Simulation summary

formula	symmetry	theory	result
Fe$_{2}$RuAl$_{3}$	P4/mmm	SevenNet-l3i5 (machine-learned potential)	elastic constant C44 104.8 GPa; Poisson's ratio (Hill average) 0.286; longitudinal speed of sound in a polycrystal 6.832 km/s; transverse speed of sound in a polycrystal 3.740 km/s; elastic Debye temperature 538.4 K
TiCo2Ge	Fm-3m	DFT-LDA	volume 11.6 Å³ per atom